DFT results

Calculations on an added Sb atom (bonded to 3 C at 2.14 to 2.19 Å; 0.3 Å into the 4H-SiC from the interface at the Si face (0001) of 4H-SiC) at a Si dangling bond (backed by three C) with Sb in place of the Si (charge 0; 0.3 Å into the 4H-SiC from the interface at the Si face (0001) of 4H-SiC) in a stack of SiO2 on the (0001) and (000-1) surfaces of 4H-SiC with HSE06 ΔSCF (remark: atoms' shifts narrowly missed their lab check; one small model of the interface) yield a difference of the Sb 3d binding energy from that of gaseous SbH3 (the solid's counted from the valence band maximum of 4H-SiC, and the gas's from the vacuum level) of -8.47 eV.